crystal; space group; case; theory; ionization energy [eV]
AgGaTeS; I212121, orthorhombic; (110)-oriented surface, outermost layer S, subsurface AgGa, from the bulk band edges; r2SCAN+rVV10; 5.67